Formula	Case	Functional	Remark	Result
amorphous indium gallium zinc oxide with an atomic ratio of In:Ga:Zn = 1:3:6	O atom (bonded to 2 Ga and 1 Zn at 1.82 to 1.89 Å), defect-free, quenched sample 6	r2SCAN with semicore states	such values missed their lab check; a learned potential made the glass	oxygen-17 quadrupolar coupling C_Q 4.60 MHz
a-Ga-Zn-O (cation ratio Ga:Zn = 1:1)	O atom (bonded to 2 Ga and 2 Zn; 3.37 Å from the defect) at an O vacancy (charge +2; the missing O was bonded to 1 Ga and 3 Zn; nearest metals Ga at 2.2 Å, Zn at 2.7 Å, Zn at 2.8 Å, Zn at 2.8 Å and Zn at 3.1 Å)	r²SCAN	such values missed their lab check; a learned potential made the glass; includes a lasting rearrangement of the glass	oxygen-17 quadrupolar coupling C_Q -1.81 MHz; EFG asymmetry parameter η 0.85
amorphous Ga-Zn oxide (Ga:Zn = 5:1)	O atom (bonded to 2 Ga and 2 Zn; 3.38 Å from the defect) at interstitial H (charge -1; as a hydroxyl; nearest metals Ga at 2.4 Å, Ga at 2.5 Å, Zn at 2.8 Å, Ga at 2.9 Å and Ga at 3.0 Å)	HSE06 on r2SCAN geometries	such values missed their lab check; a learned potential made the glass; metals trap two of the electrons; includes a lasting rearrangement of the glass; the sign means little, as η is near 1	oxygen-17 quadrupolar coupling C_Q 3.28 MHz
a-InGaZnO4 at a low density of 5.24 g/cm³	O atom (neighbours Ga at 1.85 Å (which has 4 O), In at 2.06 Å (4 O), In at 2.10 Å (4 O); 2.82 Å from the defect) at an O vacancy with one H 3.7 Å away (charge -1; as H on metal; the missing O was bonded to 1 In and 2 Zn; the metals nearest to the vacant site are In at 1.7 Å, Zn at 1.8 Å, Zn at 1.9 Å, Zn at 2.5 Å and Zn at 3.2 Å)	HSE06 on r2SCAN geometries	such values missed their lab check; a learned potential made the glass; metals trap two of the electrons, and in HSE06 such forms are almost never as stable as charge +1	oxygen-17 quadrupolar coupling C_Q 4.50 MHz; EFG asymmetry parameter η 0.23
amorphous Ga-Zn oxide (Ga:Zn = 1:2)	O atom (bonded to 2 Ga and 2 Zn; 3.23 Å from the defect) at interstitial H (charge -1; as a hydroxyl; nearest metals Zn at 2.4 Å, Zn at 2.4 Å, Zn at 2.4 Å, Zn at 2.7 Å and Ga at 2.9 Å)	LAK on r2SCAN geometries	such values missed their lab check; a learned potential made the glass; it may ionize in a larger cell; metals trap two of the electrons, and in HSE06 such forms are almost never as stable as charge +1; includes a lasting rearrangement of the glass; the sign means little, as η is near 1	oxygen-17 quadrupolar coupling C_Q -1.97 MHz
amorphous In-Ga oxide (In:Ga = 1:1)	O atom (bonded to 3 In and 1 Ga at 1.93 to 2.33 Å), defect-free, quenched sample 7	r2SCAN with semicore states	such values missed their lab check; a learned potential made the glass	oxygen-17 quadrupolar coupling C_Q 2.89 MHz
amorphous In-Ga-Zn oxide (In:Ga:Zn = 1:4:1)	O atom (bonded to 1 In, 1 Ga and 1 Zn; 3.23 Å from the defect) at interstitial H (charge -1; as H on metal; nearest metals Ga at 1.6 Å, Ga at 1.6 Å, Ga at 2.5 Å, Ga at 3.1 Å and Ga at 3.3 Å)	r²SCAN	such values missed their lab check; a learned potential made the glass; usually not the lowest form at this charge; includes a lasting rearrangement of the glass; the sign means little, as η is near 1	oxygen-17 quadrupolar coupling C_Q 4.08 MHz; EFG asymmetry parameter η 0.93
amorphous Ga-Zn oxide (Ga:Zn = 2:1)	O atom (bonded to 2 Ga and 1 Zn; 2.05 Å from the defect) at an O vacancy (charge +2; the missing O was bonded to 2 Ga and 1 Zn; nearest metals Ga at 1.8 Å, Zn at 2.3 Å, Ga at 2.4 Å, Ga at 3.1 Å and Ga at 3.1 Å)	r²SCAN	such values missed their lab check; a learned potential made the glass	oxygen-17 quadrupolar coupling C_Q 5.48 MHz; EFG asymmetry parameter η 0.42
amorphous indium gallium zinc oxide with an atomic ratio of In:Ga:Zn = 3:2:1	O atom (bonded to 4 In; 3.80 Å from the defect) at an O vacancy holding one H (charge -1; as H on metal; the missing O was bonded to 4 In; nearest metals In at 1.9 Å, In at 2.1 Å, In at 2.4 Å, In at 2.9 Å and Ga at 3.5 Å)	LAK on r2SCAN geometries	such values missed their lab check; a learned potential made the glass; it may ionize in a larger cell; metals trap two of the electrons, and in HSE06 such forms are almost never as stable as charge +1	oxygen-17 quadrupolar coupling C_Q 2.88 MHz
amorphous indium gallium zinc oxide with an atomic ratio of In:Ga:Zn = 5:1:6	O atom (bonded to 3 In and 1 Zn; 3.24 Å from the defect) at an O vacancy with one H 3.2 Å away (charge -1; as H on metal; the missing O was bonded to 1 In, 1 Ga and 1 Zn; the metals nearest to the vacant site are In at 1.7 Å, In at 2.0 Å, In at 2.3 Å, Zn at 2.3 Å and Zn at 3.7 Å)	HSE06 on r2SCAN geometries	such values missed their lab check; a learned potential made the glass; the structure isn't a minimum in HSE06; metals trap two of the electrons, and in HSE06 such forms are almost never as stable as charge +1	oxygen-17 quadrupolar coupling C_Q -2.62 MHz
a-In-Zn-O (cation ratio In:Zn = 2:1)	O atom (bonded to 2 In and 1 Zn; to 3 In and 1 Zn without the defect; 2.39 Å from the defect) at an O vacancy holding one H (charge +1; as H on metal; the missing O was bonded to 3 In and 1 Zn; nearest metals In at 2.3 Å, In at 2.4 Å, In at 2.4 Å, Zn at 2.7 Å and In at 2.9 Å)	HSE06 on r2SCAN geometries	such values missed their lab check; a learned potential made the glass; the structure isn't a minimum in HSE06; includes a lasting rearrangement of the glass	oxygen-17 quadrupolar coupling C_Q 5.06 MHz
amorphous indium gallium zinc oxide with an atomic ratio of In:Ga:Zn = 2:3:1	O atom (bonded to 2 In and 1 Ga at 1.82 to 2.13 Å), defect-free, quenched sample 4	r2SCAN with semicore states	such values missed their lab check; a learned potential made the glass	oxygen-17 quadrupolar coupling C_Q 5.16 MHz
amorphous indium gallium zinc oxide with an atomic ratio of In:Ga:Zn = 2:1:3	O atom (bonded to 2 In and 2 Zn at 1.89 to 2.26 Å), defect-free, quenched sample 3	r2SCAN with semicore states	such values missed their lab check; a learned potential made the glass	oxygen-17 quadrupolar coupling C_Q 1.06 MHz
a-In-Zn-O (cation ratio In:Zn = 1:1)	O atom (bonded to 3 In and 1 Zn; 3.55 Å from the defect) at an O vacancy (charge +2; the missing O was bonded to 3 In and 1 Zn; nearest metals Zn at 1.8 Å, In at 2.5 Å, In at 2.7 Å, In at 2.7 Å and Zn at 3.0 Å)	LAK on r2SCAN geometries	such values missed their lab check; a learned potential made the glass; includes a lasting rearrangement of the glass	oxygen-17 quadrupolar coupling C_Q -2.41 MHz
a-In-Ga-O (cation ratio In:Ga = 1:5)	O atom (bonded to 3 Ga at 1.87 to 1.94 Å), defect-free, quenched sample 3	r2SCAN with semicore states	such values missed their lab check; a learned potential made the glass	oxygen-17 quadrupolar coupling C_Q 6.57 MHz
a-In-Zn-O (cation ratio In:Zn = 5:1)	O atom (bonded to 2 In and 1 Zn at 1.99 to 2.09 Å), defect-free, quenched sample 3	LAK on r2SCAN geometries	such values missed their lab check; a learned potential made the glass	oxygen-17 quadrupolar coupling C_Q 3.34 MHz
amorphous indium gallium zinc oxide with an atomic ratio of In:Ga:Zn = 3:1:1	O atom (bonded to 4 In; 3.40 Å from the defect) at an O vacancy (charge +2; the missing O was bonded to 2 In and 1 Ga; nearest metals Ga at 2.1 Å, In at 2.2 Å, In at 2.3 Å, In at 3.1 Å and Zn at 3.4 Å)	HSE06 on r2SCAN geometries	such values missed their lab check; a learned potential made the glass	oxygen-17 quadrupolar coupling C_Q 3.02 MHz
a-In-Ga-O (cation ratio In:Ga = 3:1)	O atom (bonded to 2 In and 2 Ga at 1.94 to 2.36 Å), defect-free, quenched sample 8	LAK on r2SCAN geometries	such values missed their lab check; a learned potential made the glass	oxygen-17 quadrupolar coupling C_Q -3.94 MHz
amorphous indium gallium zinc oxide with an atomic ratio of In:Ga:Zn = 1:1:4	O atom (bonded to 2 In and 2 Zn; 3.16 Å from the defect) at an O vacancy with one H 3.6 Å away (charge -1; as H on metal; the missing O was bonded to 2 In and 2 Zn; the metals nearest to the vacant site are In at 1.8 Å, In at 2.1 Å, Zn at 2.3 Å, Zn at 2.4 Å and In at 3.5 Å)	LAK on r2SCAN geometries	such values missed their lab check; a learned potential made the glass; it may ionize in a larger cell; metals trap two of the electrons, and in HSE06 such forms are almost never as stable as charge +1	oxygen-17 quadrupolar coupling C_Q 2.51 MHz
amorphous In-Ga-Zn oxide (In:Ga:Zn = 4:1:1)	O atom (bonded to 2 In, 1 Ga and 1 Zn; 3.93 Å from the defect) at interstitial H (charge +1; as a hydroxyl; nearest metals In at 2.5 Å, Zn at 2.5 Å, In at 2.6 Å, In at 2.8 Å and In at 3.0 Å)	LAK on r2SCAN geometries	such values missed their lab check; a learned potential made the glass	oxygen-17 quadrupolar coupling C_Q 2.24 MHz
a-In-Ga-O (cation ratio In:Ga = 1:2)	O atom (bonded to 1 In and 2 Ga at 1.87 to 2.08 Å), defect-free, quenched sample 6	r2SCAN with semicore states	such values missed their lab check; a learned potential made the glass	oxygen-17 quadrupolar coupling C_Q 5.60 MHz
amorphous indium gallium zinc oxide with an atomic ratio of In:Ga:Zn = 10:1:1	O atom (bonded to 2 In and 1 Ga at 1.80 to 2.10 Å), defect-free, quenched sample 6	r2SCAN with semicore states	such values missed their lab check; a learned potential made the glass	oxygen-17 quadrupolar coupling C_Q 5.26 MHz
a-Ga-Zn-O (cation ratio Ga:Zn = 1:5)	O atom (bonded to 1 Ga and 3 Zn at 1.92 to 2.11 Å), defect-free, quenched sample 6	LAK on r2SCAN geometries	such values missed their lab check; a learned potential made the glass	oxygen-17 quadrupolar coupling C_Q -2.75 MHz
a-In-Zn-O (cation ratio In:Zn = 1:3)	O atom (bonded to 1 In and 3 Zn; 3.51 Å from the defect) at an O vacancy (charge +2; the missing O was bonded to 4 Zn; nearest metals Zn at 1.9 Å, Zn at 2.1 Å, Zn at 2.4 Å, Zn at 2.9 Å and Zn at 2.9 Å)	r²SCAN	such values missed their lab check; a learned potential made the glass	oxygen-17 quadrupolar coupling C_Q -2.44 MHz; EFG asymmetry parameter η 0.55
a-In-Zn-O (cation ratio In:Zn = 1:2)	O atom (bonded to 2 In and 2 Zn; to 2 In and 1 Zn without the defect; 3.38 Å from the defect) at an O vacancy (charge +2; the missing O was bonded to 2 In and 2 Zn; nearest metals In at 2.4 Å, In at 2.4 Å, Zn at 2.5 Å, Zn at 2.5 Å and Zn at 2.8 Å)	r²SCAN	such values missed their lab check; a learned potential made the glass; includes a lasting rearrangement of the glass	oxygen-17 quadrupolar coupling C_Q 2.04 MHz; EFG asymmetry parameter η 0.33
amorphous indium gallium zinc oxide with an atomic ratio of In:Ga:Zn = 5:1:3	O atom (bonded to 4 In; 3.72 Å from the defect) at interstitial H (charge -1; as H on metal; nearest metals In at 1.8 Å, In at 2.0 Å, Zn at 2.5 Å, Zn at 2.7 Å and In at 2.9 Å)	LAK on r2SCAN geometries	such values missed their lab check; a learned potential made the glass; usually not the lowest form at this charge	oxygen-17 quadrupolar coupling C_Q -2.49 MHz